Simulation summary

formula  space group  system  method  remark  Hf-177 isotropic HFCC [MHz]  axial part (A∥ − A_iso)/2 of the ¹⁷⁷Hf hyperfine tensor [MHz]
monoclinic hafnium dioxide  P2_1/c, #14  aluminum–scandium defect pair (Al_Hf–Sc_Hf), charge -1, spin 1/2, about C1 symmetry, nucleus: Hf with 7 O at 2.03 to 2.29 Å, 2.12 Å from the atom with the most spin  DD-PBE0 on HSE06 geometries  this charge is never the stable one; the isotropic part lacks core polarization  -22.5  0.74